According to HISS, interstitial O near the interface of SiO2 on Si(001) under 1.5% biaxial compression (6.0 Å into the amorphous SiO2 from interface 1, bonded to 2 Si at charge 0, bonded to 2 Si at charge -2) (remark: one site in one model; shallow levels aren't counted; probably a metastable form; the defect moves or rebonds away from this site; its depth differs with its charge) has a defect charge stable across the Si bandgap of -2 e.